Simulation summary

formula  space group  system  functional  volume [Å³/atom]
monoclinic Ca₂Co₂SnSi (calcium cobalt tin silicide)  P2₁/m, no. 11  2 + 2 superlattice  MACE-MPA-0 (machine-learned potential)  20.3